Relaxed structures from a DFT study of interstitial La at the perfect screw dislocation in Si (Fd-3m)

They can include metastable forms and reference structures, such as a clean host or a free molecule. Learned potentials proposed many of the starting structures, and made any amorphous part.

The defect in the dipole's cell (LaSi576, charge +3, net moment 0.2 μB), relaxed in r2SCAN:
577
Lattice="20.3435 -18.8596 1.9249 19.8426 18.8596 -1.9245 0 0 15.3992" pbc="T T T"
Si 28.892 9.823 -0.951
Si 13.286 8.962 -0.7
Si 26.655 9.091 -0.73
Si 13.277 6.606 -0.632
Si 15.504 9.769 -0.555
Si 24.41 13.018 -0.576
Si 17.76 5.875 -0.466
Si 24.435 5.93 -0.535
Si 19.976 6.684 -0.453
Si 19.973 9.041 -0.496
Si 22.192 9.848 -0.537
Si 15.508 12.127 -0.523
Si 22.19 12.208 -0.485
Si 17.725 12.932 -0.446
Si 17.784 3.521 -0.324
Si 17.707 15.287 -0.312
Si 19.916 16.106 -0.291
Si 15.726 0.36 -0.035
Si 32.527 0.355 0.009
Si 39.065 0.387 0.007
Si 19.854 18.457 -0.043
Si 26.7 -0.378 0.053
Si 5.598 0.444 0.08
Si 24.644 -3.506 0.399
Si 13.5 -2.812 0.358
Si 5.487 2.787 0.358
Si 34.551 3.487 0.411
Si 26.873 -2.71 0.548
Si 11.315 -3.7 0.644
Si 28.835 0.539 0.649
Si 32.335 2.675 0.567
Si 7.718 3.509 0.607
Si 11.307 -6.018 0.72
Si 7.711 5.882 0.701
Si 29.157 -6.674 0.835
Si 30.019 6.685 0.861
Si 30.023 9.044 0.928
Si 9.054 -6.678 1.046
Si 9.926 6.646 1.046
Si 9.93 9.008 0.964
Si 31.382 -5.94 1.191
Si 27.758 6.055 1.196
Si 12.168 9.738 1.191
Si 25.539 9.867 1.239
Si 31.379 -3.577 1.287
Si 12.2 2.675 1.344
Si 14.41 5.837 1.335
Si 25.542 12.229 1.3
Si 6.764 -2.66 1.377
Si 27.709 3.745 1.363
Si 16.629 6.642 1.435
Si 23.316 6.712 1.402
Si 16.628 8.999 1.384
Si 23.316 9.071 1.37
Si 18.847 9.804 1.428
Si 14.391 12.901 1.396
Si 4.546 -3.479 1.5
Si 33.601 -2.81 1.539
Si 25.543 2.805 1.548
Si 14.421 3.48 1.486
Si 21.097 5.908 1.478
Si 18.843 12.16 1.472
Si 21.059 12.969 1.462
Si 10.281 -0.549 1.6
Si 18.907 2.735 1.632
Si 21.117 3.551 1.613
Si 21.034 15.323 1.605
Si 33.592 -0.467 1.902
Si 16.767 -0.434 1.948
Si 23.325 -0.387 1.913
Si 2.199 0.419 1.905
Si 12.4 0.353 1.879
Si 18.97 0.384 1.897
Si 25.486 0.449 1.851
Si 35.78 0.361 1.95
Si 6.678 -0.336 2.026
Si 19.163 -16.121 2.186
Si 21.373 -15.304 2.204
Si 21.272 -3.542 2.205
Si 16.826 -2.787 2.183
Si 21.351 -12.949 2.336
Si 19.089 -6.699 2.338
Si 21.307 -5.896 2.347
Si 14.614 -3.588 2.288
Si 23.482 -2.728 2.255
Si 35.68 2.706 2.284
Si 4.363 3.575 2.284
Si 16.893 -12.213 2.38
Si 23.569 -12.148 2.408
Si 16.88 -9.856 2.429
Si 23.568 -9.79 2.439
Si 19.101 -9.056 2.384
Si 14.631 -5.943 2.422
Si 14.671 -13.013 2.478
Si 25.794 -6.631 2.511
Si 10.152 -2.77 2.511
Si 12.417 -9.085 2.628
Si 25.788 -8.986 2.575
Si 12.416 -6.737 2.633
Si 28.05 -3.501 2.586
Si 31.163 3.509 2.595
Si 28.032 -5.871 2.698
Si 8.812 2.867 2.653
Si 31.156 5.871 2.714
Si 8.71 0.562 2.931
Si 28.892 9.842 2.906
Si 7.934 -5.86 3.037
Si 28.738 0.616 3.046
Si 11.06 5.842 3.038
Si 32.526 -6.775 3.11
Si 26.653 9.112 3.149
Si 7.945 -3.492 3.156
Si 30.259 -2.775 3.202
Si 28.914 2.931 3.168
Si 11.059 3.478 3.181
Si 13.287 6.614 3.225
Si 26.639 6.764 3.167
Si 13.29 8.969 3.155
Si 24.427 5.949 3.328
Si 15.509 9.77 3.296
Si 22.189 9.842 3.31
Si 15.511 12.126 3.329
Si 24.407 13.006 3.265
Si 17.753 5.869 3.382
Si 19.97 6.679 3.394
Si 19.969 9.036 3.352
Si 22.188 12.2 3.362
Si 17.726 12.933 3.407
Si 34.727 -3.603 3.455
Si 3.397 -2.714 3.481
Si 15.558 2.697 3.468
Si 17.773 3.512 3.521
Si 24.427 3.594 3.464
Si 17.708 15.288 3.542
Si 36.938 -2.791 3.557
Si 22.224 2.773 3.561
Si 19.915 16.106 3.564
Si 3.246 -0.375 3.821
Si 20.079 -0.406 3.845
Si 26.698 -0.355 3.753
Si 36.923 -0.439 3.819
Si 15.595 0.354 3.825
Si 22.261 0.422 3.816
Si 19.86 18.456 3.841
Si 13.371 -0.459 3.926
Si 5.409 0.438 3.896
Si 32.523 0.366 3.881
Si 39.115 0.385 3.852
Si 22.497 -16.092 4.104
Si 18.048 -15.339 4.148
Si 17.944 -3.571 4.122
Si 20.152 -2.757 4.099
Si 24.628 -3.496 4.239
Si 13.487 -2.802 4.207
Si 30.414 -0.566 4.154
Si 5.473 2.795 4.21
Si 18.016 -12.983 4.285
Si 24.689 -12.931 4.335
Si 20.235 -12.178 4.271
Si 20.224 -9.821 4.31
Si 15.754 -6.724 4.334
Si 22.437 -6.661 4.296
Si 17.972 -5.926 4.257
Si 34.539 3.494 4.264
Si 13.548 -12.232 4.446
Si 15.761 -9.081 4.37
Si 22.446 -9.02 4.35
Si 24.659 -5.858 4.391
Si 26.848 -2.683 4.358
Si 32.32 2.687 4.409
Si 26.912 -12.153 4.504
Si 13.542 -9.88 4.508
Si 26.913 -9.799 4.515
Si 11.255 -3.522 4.458
Si 7.658 3.683 4.493
Si 11.266 -5.895 4.556
Si 7.67 6 4.566
Si 29.155 -6.697 4.682
Si 30.016 6.675 4.7
Si 29.143 -9.054 4.759
Si 9.934 9.013 4.813
Si 30.02 9.035 4.772
Si 9.05 -6.656 4.905
Si 9.923 6.658 4.891
Si 31.407 -6.034 5.007
Si 27.785 5.954 5.042
Si 31.42 -3.712 5.07
Si 27.771 3.599 5.148
Si 12.169 9.744 5.051
Si 25.523 9.891 5.096
Si 6.773 -2.692 5.199
Si 12.211 2.646 5.224
Si 14.409 5.826 5.192
Si 16.629 8.995 5.236
Si 23.308 9.079 5.224
Si 25.528 12.242 5.159
Si 14.392 12.901 5.247
Si 4.552 -3.497 5.339
Si 14.43 3.464 5.346
Si 21.088 5.913 5.329
Si 16.63 6.636 5.288
Si 23.302 6.723 5.255
Si 18.85 9.803 5.28
Si 18.848 12.16 5.323
Si 21.066 12.971 5.312
Si 33.603 -2.817 5.379
Si 25.56 2.801 5.379
Si 8.689 0.533 5.451
Si 18.894 2.737 5.48
Si 21.101 3.558 5.462
Si 21.045 15.328 5.454
Si 25.594 0.45 5.642
Si 33.674 -0.459 5.714
Si 6.571 -0.369 5.732
Si 18.951 0.385 5.72
Si 16.765 -0.436 5.75
Si 23.395 -0.378 5.752
Si 2.214 0.417 5.81
Si 35.841 0.358 5.78
Si 12.295 0.323 5.875
Si 19.178 -16.124 6.035
Si 16.819 -2.786 6.024
Si 21.385 -15.312 6.052
Si 14.609 -3.593 6.134
Si 21.275 -3.536 6.056
Si 23.486 -2.72 6.103
Si 35.688 2.699 6.118
Si 4.362 3.574 6.142
Si 21.358 -12.957 6.185
Si 16.891 -12.209 6.232
Si 19.102 -9.052 6.236
Si 19.09 -6.696 6.191
Si 21.309 -5.892 6.198
Si 14.67 -13.009 6.334
Si 23.576 -12.157 6.259
Si 16.88 -9.852 6.281
Si 23.567 -9.801 6.288
Si 14.631 -5.947 6.263
Si 25.793 -9.023 6.418
Si 12.407 -6.725 6.435
Si 25.785 -6.663 6.35
Si 28.011 -3.525 6.387
Si 8.82 2.754 6.361
Si 31.136 3.497 6.438
Si 12.41 -9.081 6.45
Si 28.012 -5.889 6.534
Si 10.162 -2.88 6.505
Si 30.389 -0.606 6.64
Si 31.141 5.865 6.558
Si 10.262 -0.575 6.782
Si 28.888 9.828 6.75
Si 7.917 -5.854 6.896
Si 30.256 -2.913 6.909
Si 11.042 5.841 6.882
Si 32.527 -6.772 6.972
Si 7.915 -3.49 7.035
Si 28.905 2.829 7.036
Si 11.028 3.475 7.004
Si 26.637 6.755 6.972
Si 13.287 8.961 7.007
Si 26.651 9.1 6.977
Si 13.278 6.605 7.073
Si 15.505 9.767 7.146
Si 24.41 13.019 7.128
Si 17.76 5.875 7.238
Si 24.426 5.946 7.168
Si 19.972 9.042 7.208
Si 22.192 9.849 7.167
Si 15.509 12.125 7.179
Si 22.19 12.208 7.219
Si 34.724 -3.603 7.298
Si 3.417 -2.716 7.325
Si 15.577 2.702 7.331
Si 24.426 3.593 7.287
Si 19.976 6.685 7.25
Si 17.725 12.93 7.255
Si 36.932 -2.791 7.409
Si 22.22 2.773 7.4
Si 17.785 3.521 7.38
Si 17.707 15.286 7.39
Si 19.915 16.105 7.41
Si 26.61 -0.401 7.623
Si 32.401 0.313 7.586
Si 22.238 0.419 7.625
Si 13.564 -0.453 7.745
Si 3.379 -0.374 7.687
Si 20.046 -0.407 7.679
Si 36.902 -0.441 7.681
Si 15.728 0.361 7.669
Si 39.082 0.386 7.709
Si 28.712 0.576 7.749
Si 19.854 18.456 7.664
Si 5.601 0.443 7.782
Si 20.144 -2.757 7.945
Si 22.495 -16.09 7.967
Si 18.052 -15.339 7.991
Si 17.935 -3.567 7.97
Si 18.018 -12.984 8.131
Si 20.236 -12.18 8.117
Si 22.433 -6.669 8.144
Si 17.964 -5.924 8.107
Si 24.626 -3.517 8.078
Si 13.5 -2.811 8.059
Si 5.488 2.787 8.06
Si 34.533 3.469 8.095
Si 24.691 -12.932 8.195
Si 20.224 -9.825 8.158
Si 15.754 -9.081 8.22
Si 22.445 -9.025 8.197
Si 15.744 -6.723 8.186
Si 24.656 -5.874 8.233
Si 26.845 -2.715 8.2
Si 32.315 2.641 8.208
Si 13.532 -12.223 8.294
Si 11.316 -3.698 8.345
Si 7.719 3.509 8.308
Si 26.906 -12.136 8.403
Si 13.526 -9.86 8.354
Si 26.909 -9.788 8.391
Si 11.306 -6.016 8.421
Si 7.711 5.883 8.402
Si 29.152 -6.694 8.521
Si 30.017 6.681 8.547
Si 29.145 -9.053 8.61
Si 30.021 9.04 8.624
Si 9.053 -6.674 8.747
Si 9.926 6.648 8.748
Si 9.929 9.011 8.665
Si 31.386 -5.979 8.846
Si 31.402 -3.635 8.888
Si 27.733 3.698 8.932
Si 27.764 6.02 8.873
Si 12.163 9.754 8.893
Si 25.539 9.868 8.945
Si 12.2 2.676 9.047
Si 14.408 5.84 9.042
Si 25.543 12.229 9.006
Si 6.764 -2.66 9.079
Si 16.628 6.643 9.138
Si 23.315 6.715 9.107
Si 16.626 9 9.087
Si 23.316 9.074 9.076
Si 18.845 9.806 9.131
Si 14.385 12.906 9.093
Si 4.546 -3.479 9.203
Si 33.596 -2.817 9.222
Si 25.549 2.814 9.209
Si 14.42 3.482 9.19
Si 21.098 5.909 9.183
Si 18.841 12.162 9.175
Si 21.057 12.97 9.165
Si 10.282 -0.548 9.302
Si 18.91 2.736 9.338
Si 21.121 3.552 9.318
Si 21.032 15.324 9.307
Si 25.436 0.454 9.426
Si 33.528 -0.466 9.504
Si 23.292 -0.394 9.593
Si 2.2 0.418 9.61
Si 12.401 0.354 9.581
Si 18.971 0.385 9.604
Si 35.74 0.351 9.604
Si 16.768 -0.434 9.654
Si 6.679 -0.336 9.729
Si 19.165 -16.123 9.888
Si 21.374 -15.306 9.906
Si 21.269 -3.546 9.902
Si 16.827 -2.787 9.885
Si 23.48 -2.732 9.942
Si 21.35 -12.951 10.036
Si 19.086 -6.703 10.038
Si 21.305 -5.9 10.046
Si 14.615 -3.589 9.99
Si 35.661 2.694 9.969
Si 4.364 3.576 9.986
Si 16.885 -12.221 10.078
Si 23.568 -12.152 10.109
Si 16.876 -9.862 10.127
Si 23.564 -9.795 10.138
Si 19.098 -9.06 10.083
Si 14.631 -5.944 10.122
Si 28.812 0.509 10.146
Si 14.661 -13.026 10.168
Si 25.785 -6.644 10.201
Si 28.026 -3.533 10.228
Si 10.152 -2.77 10.212
Si 31.17 3.481 10.245
Si 12.416 -9.087 10.326
Si 25.784 -8.996 10.273
Si 12.415 -6.739 10.333
Si 28.022 -5.894 10.382
Si 8.812 2.868 10.354
Si 31.152 5.85 10.393
Si 8.711 0.563 10.633
Si 28.895 9.836 10.604
Si 7.934 -5.859 10.739
Si 28.923 2.84 10.734
Si 11.059 5.846 10.739
Si 32.515 -6.754 10.808
Si 30.264 -2.911 10.779
Si 26.651 6.736 10.846
Si 26.662 9.094 10.847
Si 7.946 -3.491 10.857
Si 11.059 3.481 10.881
Si 13.283 6.627 10.927
Si 13.282 8.988 10.861
Si 24.436 5.939 11.028
Si 15.505 9.777 10.996
Si 22.188 9.843 11.014
Si 15.503 12.133 11.029
Si 24.406 13.007 10.967
Si 34.717 -3.597 11.147
Si 24.456 3.581 11.147
Si 17.753 5.869 11.085
Si 19.971 6.679 11.096
Si 19.969 9.036 11.054
Si 22.187 12.201 11.064
Si 17.72 12.938 11.106
Si 3.396 -2.713 11.183
Si 26.658 -0.431 11.241
Si 15.559 2.696 11.17
Si 17.774 3.512 11.224
Si 17.699 15.295 11.242
Si 36.928 -2.788 11.254
Si 30.451 -0.688 11.321
Si 22.243 2.77 11.264
Si 19.908 16.109 11.264
Si 3.245 -0.374 11.524
Si 36.878 -0.436 11.498
Si 32.504 0.342 11.528
Si 15.596 0.354 11.529
Si 22.277 0.419 11.515
Si 39.084 0.384 11.545
Si 19.841 18.459 11.535
Si 13.372 -0.46 11.628
Si 20.089 -0.408 11.552
Si 5.409 0.439 11.598
Si 22.498 -16.092 11.806
Si 18.034 -15.346 11.845
Si 17.947 -3.573 11.823
Si 20.158 -2.76 11.8
Si 24.63 -3.498 11.929
Si 13.487 -2.804 11.908
Si 5.475 2.797 11.911
Si 18.009 -12.989 11.982
Si 24.69 -12.93 12.036
Si 20.23 -12.181 11.97
Si 20.222 -9.823 12.01
Si 22.446 -9.021 12.05
Si 15.753 -6.728 12.034
Si 22.438 -6.661 11.995
Si 17.972 -5.929 11.957
Si 26.869 -2.709 12.034
Si 34.522 3.476 11.961
Si 13.543 -12.245 12.139
Si 15.758 -9.086 12.068
Si 24.665 -5.862 12.087
Si 32.293 2.661 12.083
Si 26.913 -12.149 12.205
Si 13.538 -9.889 12.204
Si 26.914 -9.794 12.215
Si 11.255 -3.524 12.158
Si 7.659 3.686 12.194
Si 11.266 -5.898 12.256
Si 7.671 6.004 12.267
Si 29.154 -6.684 12.38
Si 30.041 6.665 12.39
Si 29.143 -9.045 12.46
Si 9.932 9.024 12.515
Si 30.025 9.029 12.469
Si 9.05 -6.661 12.605
Si 9.923 6.666 12.592
Si 31.398 -5.996 12.712
Si 27.813 5.956 12.732
Si 31.404 -3.662 12.77
Si 12.161 9.773 12.757
Si 25.528 9.882 12.79
Si 6.772 -2.691 12.899
Si 12.21 2.646 12.923
Si 27.811 3.596 12.871
Si 14.408 5.827 12.888
Si 16.627 8.998 12.934
Si 23.312 9.072 12.923
Si 25.53 12.235 12.856
Si 14.386 12.91 12.949
Si 4.551 -3.496 13.04
Si 14.428 3.465 13.043
Si 21.093 5.909 13.029
Si 16.627 6.638 12.987
Si 23.31 6.713 12.954
Si 18.847 9.805 12.978
Si 18.845 12.163 13.02
Si 21.063 12.974 13.011
Si 33.598 -2.813 13.078
La 28.605 0.694 13.094
Si 25.582 2.786 13.08
Si 8.689 0.533 13.151
Si 18.902 2.735 13.18
Si 21.113 3.554 13.161
Si 21.043 15.331 13.151
Si 25.61 0.414 13.318
Si 33.619 -0.46 13.413
Si 6.571 -0.369 13.432
Si 18.96 0.383 13.425
Si 16.772 -0.438 13.452
Si 23.403 -0.406 13.46
Si 2.201 0.418 13.506
Si 35.801 0.354 13.474
Si 12.293 0.322 13.574
Si 19.167 -16.125 13.733
Si 16.821 -2.788 13.724
Si 21.379 -15.313 13.751
Si 14.611 -3.594 13.833
Si 21.281 -3.54 13.757
Si 23.504 -2.741 13.811
Si 35.675 2.696 13.82
Si 4.36 3.576 13.84
Si 21.357 -12.956 13.884
Si 16.883 -12.218 13.931
Si 19.099 -9.056 13.936
Si 19.091 -6.698 13.892
Si 21.312 -5.896 13.899
Si 14.659 -13.023 14.03
Si 23.576 -12.153 13.958
Si 16.876 -9.858 13.98
Si 23.57 -9.796 13.988
Si 14.631 -5.949 13.962
Si 12.414 -9.085 14.148
Si 25.798 -9.014 14.119
Si 12.408 -6.728 14.134
Si 25.794 -6.649 14.054
Si 28.026 -3.493 14.113
Si 8.821 2.755 14.06
Si 28.023 -5.868 14.237
Si 10.161 -2.881 14.203
Si 31.167 3.489 14.162
Si 31.142 5.865 14.267
Si 10.261 -0.576 14.48
Si 7.917 -5.857 14.595
Si 11.042 5.842 14.579
Si 32.509 -6.73 14.691
Si 7.915 -3.492 14.734
Si 30.272 -2.892 14.663
Si 11.027 3.476 14.702
Si 26.645 6.741 14.673
Si 30.51 -0.605 14.881
Si 34.715 -3.595 15.005
Si 3.414 -2.714 15.023
Si 15.576 2.701 15.025
Si 28.96 2.9 14.953
Si 24.447 3.571 15.004
Si 36.925 -2.786 15.112
Si 22.232 2.768 15.1
Si 22.267 0.417 15.343
Si 13.562 -0.454 15.442
Si 3.375 -0.372 15.381
Si 20.064 -0.408 15.38
Si 36.877 -0.436 15.382
Si 20.15 -2.758 15.646
Si 22.492 -16.088 15.664
Si 18.042 -15.341 15.69
Si 17.938 -3.567 15.669
Si 18.015 -12.985 15.829
Si 20.234 -12.18 15.815
Si 22.44 -6.663 15.847
Si 17.965 -5.924 15.806
Si 24.692 -12.928 15.894
Si 20.226 -9.823 15.858
Si 15.755 -9.082 15.92
Si 22.448 -9.021 15.898
Si 15.745 -6.724 15.885
Si 24.666 -5.866 15.94
Si 13.537 -12.228 15.997
Si 26.907 -12.13 16.103
Si 13.526 -9.862 16.055
Si 26.912 -9.779 16.093
Si 29.147 -9.038 16.312
